optB88-vdW run on NpSi₃ in P4/mmm finished: DOS within ~0.4 eV of E_F = 1.121 states/eV per atom, largest local spin magnetic moment μ_spin = 2.326 Bohr magnetons
PBEsol run on IrPd3As8 in R-3 finished: minimum optical phonon frequency ω_min at the Γ point (imaginary modes negative) = 91.88 cm⁻¹
PET-OMat-S (machine-learned potential) run on Pd₅Fe in Cmmm finished: average volume per atom = 15 Å^3/atom
PBEsol run on SnIr₂U₂ (100) surface in P4/mbm, 3.8 Å slab finished: surface energy σ = 1.9 J m-2
LDA run on TlScK₂Cl₆ in R3, point defect Ba_K (site 1 of 2), sublattice concentration 1/8 (remark: doubtful: it includes the strain energy of another functional's geometry) finished: energy of substitution = -0.3 eV
PBEsol run on V₈NbHf₃ in Cm, point defect Hᵢ×, supercell size: 36 atoms (remark: doubtful: it relaxed to a cell whose proportions differ from the given one's by over 8%) finished: DOS within ~0.4 eV of E_F = 1.591 states/eV per atom
PET-MAD-S 1.6 (machine-learned potential) run on ordered In₀.₄Ga₀.₆P in C2 finished: G_VRH = 41.49 GPa, Hill-averaged Young's modulus = 104.5 GPa, polycrystalline Poisson's ratio ν (Hill average) = 0.260, empirical-model Hv = 6.265 GPa
r2SCAN run on Mg3Nb6O11 in P-3m1, Ge substituting for Mg (6-fold site), 1 in 6 finished: a-axis lattice constant = 6.040 Å, c = 7.593 Å, average distance from the dopant site to its 6 nearest neighbors = 2.202 Å, atomic volume change ΔΩ/Ω_0 = 1.405 %
SevenNet-0 (machine-learned potential) run on Ta2NbHfO8 in Pmmm finished: bulk modulus K = 199 GPa
r2SCAN run on ScCo4Zn in F-43m, neutral Co-on-Zn antisite, 24-atom cell, from the pure elements finished: ΔE_f = 0.5 eV
MACE-MPA-0 (machine-learned potential) run on CoPTe in P21/c finished: average volume per atom = 17 Å^3/atom
MACE-MPA-0+D3(BJ) (machine-learned potential) run on stannite-type SnZnCu₂Se₄, point defect Si_Se, sublattice concentration 1/16 finished: energy of substitution = 1.8 eV
PET-OMat-S (machine-learned potential) run on AgNa₄I₅ (112̄0) surface in R3̄m, 6.7 Å slab finished: surface energy σ = 0.2 J m-2
r2SCAN+D4 run on ordered CsCaP₀.₅As₀.₅ in P4mm, point defect V_Cs× (next to 4 As, 4 Ca, 4 Cs and 2 P), pure-element reservoirs, 48-atom supercell finished: ΔE_f = 2.2 eV
SCAN run on ordered Ga₀.₈₇₅Al₀.₁₂₅P₀.₅As₀.₅ in R3m, point defect V_As× (site 3 of 4), supercell size: 48 atoms (remark: doubtful) finished: M_tot per cell = 0.999 Bohr magnetons
v2-sregTM run on Ga₂PdIr₂FeTi₂ in P4̄m2 finished: calculated VBM–CBM gap = 0.0 eV